Computed values

We ran DFT (PBEsol) on CrFe (space group Pm-3m) (1 + 1 superlattice) and found that its density of states within about 0.4 eV of the Fermi level is 1.548 states/eV per atom, its spin polarisation near the Fermi level is 57.07 %, its largest spin moment on one atom is 1.181 μB, its Drude plasma energy (mean over directions) is 5.827 eV, its resistivity times mean free path, ρλ (mean over directions) is 4.901 10⁻¹⁶ Ω m² and its shear modulus (Hill average) is 55.52 GPa. We ran optB88-vdW on Ga4N2AsP (space group Pm) (1 + 1 superlattice) and found that its density of states within about 0.4 eV of the Fermi level is 0.067 states/eV per atom. We ran DFT (PBE) on AlGa$_2$BN$_2$As$_2$ (space group Pc) (2 + 2 superlattice) and found that its density of states within about 0.4 eV of the Fermi level is 0.068 states/eV per atom. When NbSb$_2$ (space group C2/m) is calculated with r²SCAN+rVV10, the density of states within about 0.4 eV of the Fermi level is 0.203 states/eV per atom. When Ta2Nb4C3N3 (space group Pc) (2 + 2 superlattice) is calculated with DFT (PBE), the density of states within about 0.4 eV of the Fermi level is 0.525 states/eV per atom. When NbTaLi$_2$N$_2$Cl$_2$ (space group P$\bar{6}$m2) (1 + 1 superlattice) is calculated with DFT (PBEsol) (remark: doubtful), the density of states within about 0.4 eV of the Fermi level is 0.430 states/eV per atom. When Pb$_2$CSi (space group R3m) is calculated with DFT (PBE), the density of states within about 0.4 eV of the Fermi level is 0.232 states/eV per atom. When NiPdTe$_4$ (space group P2/m) is calculated with DFT (PBEsol), the density of states within about 0.4 eV of the Fermi level is 0.508 states/eV per atom. When IrPt2Cu3 (space group P3m1) is calculated with r2SCAN meta-GGA, the density of states within about 0.4 eV of the Fermi level is 0.682 states/eV per atom, the spin polarisation near the Fermi level is -9.26 % and the largest spin moment on one atom is 0.713 μB. We ran DFT-LDA on Ni2GeSi (space group Pmc21) and found that its density of states within about 0.4 eV of the Fermi level is 0.301 states/eV per atom. When antiperovskite InTi$_3$C is calculated with DFT (PBEsol), the density of states within about 0.4 eV of the Fermi level is 0.710 states/eV per atom. We ran RPBE on B2 CuPd (space group Pm-3m) (1 + 1 superlattice) (remark: doubtful) and found that its density of states within about 0.4 eV of the Fermi level is 0.644 states/eV per atom. We ran revTPSS on CoNi$_2$Fe$_2$ (space group P4/m) (1 + 1 superlattice) (remark: doubtful: the average over energy may be far from the value at the Fermi level itself, and can even change the other way) and found that its density of states within about 0.4 eV of the Fermi level is 0.790 states/eV per atom and its spin polarisation near the Fermi level is -47.07 %. We ran DFT (PBEsol) on ordered Sn$_{0.5}$Si$_{0.5}$ (space group R$\bar{3}$m) and found that its density of states within about 0.4 eV of the Fermi level is 0.227 states/eV per atom. When AlAs (space group P63mc) is calculated with DFT (PBE), the density of states within about 0.4 eV of the Fermi level is 0.440 states/eV per atom. We ran LAK on ordered Mo$_{0.5}$W$_{0.5}$Si$_2$ (space group Pmmn) (2 + 2 superlattice) and found that its density of states within about 0.4 eV of the Fermi level is 0.085 states/eV per atom. When NbVN$_2$ (space group P$\bar{6}$m2) is calculated with SCAN, the density of states within about 0.4 eV of the Fermi level is 0.144 states/eV per atom. We ran r²SCAN+rVV10 on WNbSe$_2$S$_2$ (space group P$\bar{6}$m2) (2 + 2 superlattice) (remark: doubtful) and found that its density of states within about 0.4 eV of the Fermi level is 0.400 states/eV per atom. We ran r2SCAN meta-GGA on Mo$_4$WTa (space group Cmmm) (1 + 1 superlattice) and found that its density of states within about 0.4 eV of the Fermi level is 0.492 states/eV per atom. When Mn2Fe2CoNi (space group P4mm) (2 + 2 superlattice) is calculated with DFT (PBEsol), the density of states within about 0.4 eV of the Fermi level is 1.219 states/eV per atom, the spin polarisation near the Fermi level is 1.97 % and the largest spin moment on one atom is 3.043 μB. When Re$_2$V$_2$ZrHf (space group Imm2) (1 + 1 superlattice) is calculated with DFT-LDA, the density of states within about 0.4 eV of the Fermi level is 0.647 states/eV per atom. When WTaSe$_2$S$_2$ (space group P$\bar{6}$m2) (2 + 2 superlattice) is calculated with DFT-LDA (remark: doubtful), the density of states within about 0.4 eV of the Fermi level is 0.387 states/eV per atom. When Al$_4$NiRhRu$_2$ (space group Pmm2) is calculated with r2SCAN meta-GGA, the density of states within about 0.4 eV of the Fermi level is 0.266 states/eV per atom. When HfTiSiGe (space group Pm) is calculated with revTPSS, the density of states within about 0.4 eV of the Fermi level is 0.356 states/eV per atom. We ran DFT (PBEsol) on Zr$_4$C$_2$SeS (space group P$\bar{6}$m2) (1 + 1 superlattice) and found that its density of states within about 0.4 eV of the Fermi level is 0.229 states/eV per atom. We ran PW91 on MoZrN$_2$ (space group P$\bar{6}$m2) and found that its density of states within about 0.4 eV of the Fermi level is 0.436 states/eV per atom. We ran revTPSS on ordered PbGe$_{0.5}$Sn$_{0.5}$ (space group P$\bar{4}$m2) and found that its density of states within about 0.4 eV of the Fermi level is 0.220 states/eV per atom. We ran DFT (PBE) on VTaN$_2$ (space group Imm2) and found that its density of states within about 0.4 eV of the Fermi level is 0.142 states/eV per atom. When Hf2CoP (space group P21/m) is calculated with WC, the density of states within about 0.4 eV of the Fermi level is 0.743 states/eV per atom. When WNb (space group P4/nmm) (4 + 4 superlattice) is calculated with PBE+SOC, the density of states within about 0.4 eV of the Fermi level is 0.691 states/eV per atom. When Co$_2$NiTiSi$_2$ (space group P2$_1$/c) (2 + 2 superlattice) is calculated with WC, the density of states within about 0.4 eV of the Fermi level is 0.745 states/eV per atom. We ran DFT (PBEsol) on TiNbSrBaO$_6$ (space group P4mm) (1 + 1 superlattice) and found that its density of states within about 0.4 eV of the Fermi level is 0.197 states/eV per atom.